Simulation summary

Fe₆PtNi₂ (C2/m) | PBEsol+DMFT | maximum long-time d-shell magnetic moment in the paramagnetic phase: 1.864 Bohr magnetons | largest instantaneous d-shell moment m_inst: 2.423 Bohr magnetons | QP mass enhancement: 3.911
Ti₂Mn₂Rh₂GaAl (P4̄m2), neutral Ti vacancy (site 1 of 2), cell size N_atoms = 32 | PBEsol+DMFT | maximum long-time d-shell magnetic moment in the paramagnetic phase: 3.336 Bohr magnetons | largest instantaneous d-shell moment m_inst: 3.528 Bohr magnetons
HfMnIr₂ (Fm3̄m), (110) surface plane, 4.4 Å thick layer | PBEsol+DMFT | maximum long-time d-shell magnetic moment in the paramagnetic phase: 4.042 Bohr magnetons | largest instantaneous d-shell moment m_inst: 4.135 Bohr magnetons
FeRh2S4 (I41/amd), Ni substituting for Fe, 1 in 4 | PBEsol+DMFT | maximum long-time d-shell magnetic moment in the paramagnetic phase: 0.887 Bohr magnetons | largest instantaneous d-shell moment m_inst: 1.993 Bohr magnetons
ZrVSe4 (P21), (001) surface, 13.1 Å film | PBEsol+DMFT | maximum long-time d-shell magnetic moment in the paramagnetic phase: 1.187 Bohr magnetons | largest instantaneous d-shell moment m_inst: 2.062 Bohr magnetons | QP mass enhancement: 2.503
VFe₄Au (F4̄3m) | PBEsol+DMFT | maximum long-time d-shell magnetic moment in the paramagnetic phase: 1.216 Bohr magnetons | largest instantaneous d-shell moment m_inst: 2.098 Bohr magnetons
MgNb₂Ir₂ (P4/mbm) | PBEsol+DMFT | maximum long-time d-shell magnetic moment in the paramagnetic phase: 0.124 Bohr magnetons | largest instantaneous d-shell moment m_inst: 1.742 Bohr magnetons | QP mass enhancement: 1.082
ZrTiCSe (P6₃mc), neutral antisite Ti on the Zr sublattice, cell size N_atoms = 32 | PBEsol+DMFT | maximum long-time d-shell magnetic moment in the paramagnetic phase: 0.087 Bohr magnetons | largest instantaneous d-shell moment m_inst: 1.560 Bohr magnetons
Ba₂Nb₅O₉ (P4/mmm) | PBEsol+DMFT | maximum long-time d-shell magnetic moment in the paramagnetic phase: 0.156 Bohr magnetons | largest instantaneous d-shell moment m_inst: 1.550 Bohr magnetons
ZrRu₂Ge₂ (I4/mmm) | PBEsol+DMFT | maximum long-time d-shell magnetic moment in the paramagnetic phase: 0.047 Bohr magnetons | largest instantaneous d-shell moment m_inst: 1.448 Bohr magnetons | QP mass enhancement: 1.083
6R-TaS₂ (R3m), Nb dopant on a Ta site (site 2 of 2), 1 out of 8 | PBEsol+DMFT | maximum long-time d-shell magnetic moment in the paramagnetic phase: 0.254 Bohr magnetons | largest instantaneous d-shell moment m_inst: 1.707 Bohr magnetons
Ti3FeS6 (P-31c) | PBEsol+DMFT | maximum long-time d-shell magnetic moment in the paramagnetic phase: 3.009 Bohr magnetons | largest instantaneous d-shell moment m_inst: 3.142 Bohr magnetons